{"formula": "hydroxylated monoclinic HfO2(-111), with 2.3 terminal OH and 2.3 bridging OH per nm²", "case": "MoCl5 adsorbed on a full inhibitor layer of aniline (bound by aniline + OH* → C6H6N* + H2O; 4.6 per nm²), 1.31 nm² cell", "xc": "transition-state theory on HSE06-D3(BJ)//r2SCAN+rVV10", "remark": "not checked against measurements; with estimated vibrations", "kB T² d ln k_des/dT for molecular desorption at 400 °C [eV]": 0.52, "log10 k_des (k_des in s⁻¹) for desorption of the intact molecule at 250 °C": 11.5, "log10 k_des (k_des in s⁻¹) for desorption of the intact molecule at 400 °C": 12.7}
{"formula": "TiN (100), bare", "case": "Mo(CO)6 adsorbed on a full inhibitor layer of benzenethiol (bound by PhSH → C6H5S* + ½ H2; 2.8 per nm²), less one molecule per cell,, cell footprint 1.78 nm²", "xc": "transition-state theory on r2SCAN+rVV10", "remark": "not checked against measurements; its electronic state is in doubt; with estimated vibrations", "kB T² d ln k_des/dT for molecular desorption at 250 °C [eV]": 0.98, "log10 of the frequency factor for molecular desorption in s⁻¹ at 250 °C": 18.9, "log10 k_des (k_des in s⁻¹) for desorption of the intact molecule at 150 °C": 7.2, "log10 k_des (k_des in s⁻¹) for desorption of the intact molecule at 250 °C": 9.4, "log10 k_des (k_des in s⁻¹) for desorption of the intact molecule at 350 °C": 10.9}
{"formula": "bare (10-10) face of ruthenium", "case": "MoF6 adsorbed, cell footprint 0.92 nm²", "xc": "transition-state theory on r2SCAN+rVV10", "remark": "r2SCAN+rVV10's magnetism here may be an artefact", "kB T² d ln k_des/dT for molecular desorption at 250 °C [eV]": 3.26, "log10 of the frequency factor for molecular desorption in s⁻¹ at 250 °C": 17.6, "log10 k_des (k_des in s⁻¹) for desorption of the intact molecule at 150 °C": -21.3, "log10 k_des (k_des in s⁻¹) for desorption of the intact molecule at 250 °C": -13.8, "log10 k_des (k_des in s⁻¹) for desorption of the intact molecule at 350 °C": -8.8, "log10 k_des (k_des in s⁻¹) for desorption of the intact molecule at 450 °C": -5.2}